r2SCAN predicts that Dy4Ir7Sn6 in I4mm, no. 107 has a ρ of 12.99 g/cm³, an E_hull (compound itself excluded from the hull) of 192 meV atom⁻¹ and a D(EF) of 0.46 per eV per atom.
r2SCAN gives MnPd3N in Pm-3m, no. 221 a ρ of 9.20 g/cm³, an E_hull (compound itself excluded from the hull) of 317 meV atom⁻¹, an atomization energy per atom of 4.04 eV/atom and a D(EF) of 0.53 per eV per atom.
r2SCAN gives La4Pt3Ge4 in Cm, no. 8 a ρ of 8.75 g/cm³, an atomization energy per atom of 5.48 eV/atom and a D(EF) of 0.531 per eV per atom.
r2SCAN predicts that Rh2IrO6 in P42/mnm has a ρ of 8.72 g/cm³, an E_hull (compound itself excluded from the hull) of -7 meV atom⁻¹, an atomization energy per atom of 4.87 eV/atom and a D(EF) of 0.45 per eV per atom.
r²SCAN+rVV10 gives LiH5TeO6 in P1, no. 1 a ρ of 3.69 g/cm³, an E_hull (compound itself excluded from the hull) of 27 meV atom⁻¹ and an atomization energy per atom of 3.76 eV/atom.
r2SCAN predicts that Lu2O2(SO4) in C2/c, no. 15 has a ρ of 7.87 g/cm³, an E_hull (compound itself excluded from the hull) of -12 meV atom⁻¹ and an atomization energy per atom of 6.07 eV/atom.
r2SCAN predicts that CeNb3O9 in Pmmm, no. 47 has a ρ of 5.12 g/cm³, an E_hull (compound itself excluded from the hull) of 17 meV atom⁻¹, an atomization energy per atom of 6.86 eV/atom and a D(EF) of 0.10 per eV per atom.
r²SCAN+rVV10 gives HfTaTe in P4/nmm, no. 129 a ρ of 11.78 g/cm³, an atomization energy per atom of 6.36 eV/atom and a D(EF) of 0.569 per eV per atom.
r2SCAN gives IrZnAl in Fdd2, no. 43 a ρ of 11.50 g/cm³, an E_hull (compound itself excluded from the hull) of 69 meV atom⁻¹, an atomization energy per atom of 4.69 eV/atom and a D(EF) of 0.08 per eV per atom.
r²SCAN+rVV10 predicts that Cs4BeP2 in R-3m, no. 166 has a ρ of 3.61 g/cm³, an E_hull (compound itself excluded from the hull) of -65 meV atom⁻¹ and an atomization energy per atom of 2.54 eV/atom.
As measured, NpF4 (monoclinic, ZrF4 type, C2/c) has a density of 6.8 g/cm³. r2SCAN gives NpF4 in I422, no. 97 a ρ of 7.51 g/cm³ and an atomization energy per atom of 5.56 eV/atom.
As measured, CrOCl (Pmmn) has a density of 3.5 g/cm³. r²SCAN+rVV10 gives CrOCl in Pmmn, no. 59 a ρ of 3.64 g/cm³ and an atomization energy per atom of 4.70 eV/atom.